Computed values

ωB97M-V//ωB97X-D3(BJ) predicts that the gas-phase dissociative electron attachment e⁻ + W(CO)5(CNMe) → W(CO)5⁻ + CNMe (CNMe: methyl isocyanide) (remark: not checked against measurements) has a thermochemical threshold Eth(0 K) of 0.04 eV.

PBE0-D3(BJ)//ωB97X-D3(BJ) gives dissociative electron attachment to gas-phase RuF2Cl yielding RuF2⁻ + Cl (remark: not checked against measurements) a thermochemical threshold Eth(0 K) of 0.70 eV.

PBE0-D3(BJ)//ωB97X-D3(BJ) predicts that the gas-phase dissociative electron attachment e⁻ + MgCl(OMe) → Mg(OMe)⁻ + Cl (remark: not checked against measurements) has a thermochemical threshold Eth(0 K) of 3.48 eV.

CCSD(T)//ωB97X-D3(BJ) predicts that F⁻ formation from gaseous CF2ClI by electron-induced ion-pair dissociation, leaving CFClI⁺ (remark: not checked against measurements) has a thermochemical threshold Eth(0 K) of 9.33 eV.